First-principles data

W2Se3S, nanosheet by GGA-PBE (remark: doubtful) → CBM depth below vacuum 3.48 eV